DFT results

crystal	space group	system	method	remark	result
Pb₂Zn₂S₃Se	P3m1, no. 156	-	r2SCAN	-	hole effective mass m_h* harmonically averaged over directions 0.739 m_0
Zr₂SnSiO₈	I-4m2, no. 119	under biaxial strain of +1% in the (001) plane	PBEsol	-	hole effective mass m_h* harmonically averaged over directions 3.211 m_0
InGaAl₂N₄	P-42m, no. 111	applied [110]–[001] shear of +4.5%	PBEsol	-	hole effective mass m_h* harmonically averaged over directions 0.493 m_0; strain-induced change in total energy 9.853 meV/atom; stress in shear 5.941 GPa
SnGeC₂	Cm, no. 8	under biaxial strain of +0.5% in the (001) plane	PBEsol	-	hole effective mass m_h* harmonically averaged over directions 0.373 m_0; strain-induced change in total energy 0.748 meV/atom; avg. in-plane stress (+ = tension) 1.987 GPa
Cd4HfSnO8	P2/m	+1% biaxial strain in the (010) plane	PBE	-	hole effective mass m_h* harmonically averaged over directions 1.741 m_0; strain-induced change in total energy 1.822 meV/atom; avg. in-plane stress (+ = tension) 2.380 GPa
MoSSe	-	sheet	PBE	-	hole effective mass m_h* harmonically averaged over directions 0.617 m_0
SrMg₂N₂	P4mm, no. 99	-	PBEsol	doubtful	hole effective mass m_h* harmonically averaged over directions 1.152 m_0
CrScF₅	Immm, no. 71	-	RPBE	doubtful: the gap is so narrow that the bands may be inverted	hole effective mass m_h* harmonically averaged over directions 2.509 m_0
InGaN2	Cm	-4.5% uniaxial strain along [001]	r²SCAN+D3(BJ)	-	hole effective mass m_h* harmonically averaged over directions 0.266 m_0
AlInGa2S6	R3	+1.2% biaxial strain in the (0001) plane	PBEsol	-	hole effective mass m_h* harmonically averaged over directions 0.631 m_0; strain-induced change in total energy 2.995 meV/atom; avg. in-plane stress (+ = tension) 2.221 GPa
RbBr	Fm-3m	on the lattice of KBr	r2SCAN	-	hole effective mass m_h* harmonically averaged over directions 1.220 m_0
GeSi5C5Sn	R3	-	PBEsol	-	hole effective mass m_h* harmonically averaged over directions 0.607 m_0
Ba₃HfTi₂O₉	P4/mmm, no. 123	external pressure of 3 GPa	PBEsol	doubtful	hole effective mass m_h* harmonically averaged over directions 1.125 m_0
Cu₃In₂AlO₆	C2/m, no. 12	-	optB88-vdW	doubtful	hole effective mass m_h* harmonically averaged over directions 4.375 m_0
alpha-Si₃N₄	-	+1% (11-20) biaxial strain, out-of-plane dimension fixed	GFN1-xTB (tight binding)	doubtful	hole effective mass m_h* harmonically averaged over directions 3.508 m_0
HfSiC₂	P3m1, no. 156	-	PBEsol	-	hole effective mass m_h* harmonically averaged over directions 1.050 m_0; VRH shear modulus G 43.02 GPa; Young's modulus E in the Hill approximation 119.4 GPa; single-crystal elastic constant C11 301.7 GPa; single-crystal elastic constant C12 99.75 GPa
SnSi₂O₆	C222, no. 21	+3% (100) biaxial strain, out-of-plane dimension fixed	PW91	doubtful	hole effective mass m_h* harmonically averaged over directions 2.271 m_0
Al₄Se₃S	P3m1, no. 156	-	PBEsol+D3	-	hole effective mass m_h* harmonically averaged over directions 0.411 m_0
PbAl₂ZrO₆	P4/mmm, no. 123	constrained to the BaAl₂ZrO₆ lattice	PBEsol	doubtful	hole effective mass m_h* harmonically averaged over directions 1.972 m_0
α-quartz SiO₂	P3₁21, no. 152	under biaxial strain of +1.2% in the (0001) plane	PBEsol	doubtful	hole effective mass m_h* harmonically averaged over directions 3.356 m_0
WMoSe₂Te₂	P-6m2, no. 187	under biaxial strain of +2.4% in the (0001) plane	r²SCAN+rVV10	doubtful: the gap is so narrow that the bands may be inverted	hole effective mass m_h* harmonically averaged over directions 0.591 m_0
Al₅PAs₄	R3m, no. 160	under biaxial strain of -0.5% in the (0001) plane	revTPSS	-	hole effective mass m_h* harmonically averaged over directions 0.296 m_0; strain-induced change in total energy 0.604 meV/atom; avg. in-plane stress (+ = tension) -0.845 GPa
MgGeSn₂N₄	C2, no. 5	applied [001]–[010] shear of +1.5%	PBE	-	hole effective mass m_h* harmonically averaged over directions 0.837 m_0; strain-induced change in total energy 0.350 meV/atom; stress in shear 0.494 GPa
Al₂PAs	R3m, no. 160	-	PBE+D4	-	hole effective mass m_h* harmonically averaged over directions 0.290 m_0; VRH shear modulus G 44.97 GPa; Young's modulus E in the Hill approximation 113.6 GPa; single-crystal elastic constant C11 148.9 GPa; single-crystal elastic constant C12 50.28 GPa
Y₃Si₆N₁₁	P4bm, no. 100	-2.25% (110) biaxial strain, out-of-plane dimension fixed	PBEsol	-	hole effective mass m_h* harmonically averaged over directions 1.461 m_0; strain-induced change in total energy 14.31 meV/atom; avg. in-plane stress (+ = tension) -8.588 GPa
ScInSiGeO₇	P1, no. 1	under biaxial strain of -2.4% in the (001) plane	r²SCAN+D3(BJ)-ATM	-	hole effective mass m_h* harmonically averaged over directions 1.934 m_0
Y₂AlBN₄	Cm, no. 8	external pressure of 5 GPa	r2SCAN	-	hole effective mass m_h* harmonically averaged over directions 1.849 m_0
Cd₂ZnSeTe₂	Imm2, no. 44	under biaxial strain of +1% in the (100) plane	PBEsol	-	hole effective mass m_h* harmonically averaged over directions 0.117 m_0; strain-induced change in total energy 1.327 meV/atom; avg. in-plane stress (+ = tension) 0.779 GPa
HfSSe	R3m, no. 160	+1% [1-100] uniaxial strain	PBE	-	hole effective mass m_h* harmonically averaged over directions 0.344 m_0; strain-induced change in total energy 0.385 meV/atom; uniaxial stress (+ tensile, − compressive) 0.690 GPa
MoW₃S₈	Imm2, no. 44	under biaxial strain of -2% in the (010) plane	GFN1-xTB (tight binding)	doubtful	hole effective mass m_h* harmonically averaged over directions 0.821 m_0
Ga₄AlNAs₄	I-4m2, no. 119	-	r²SCAN+D3(BJ)	-	hole effective mass m_h* harmonically averaged over directions 0.156 m_0
RbOH	P2₁/m, no. 11	-	PBEsol	doubtful	hole effective mass m_h* harmonically averaged over directions 1.871 m_0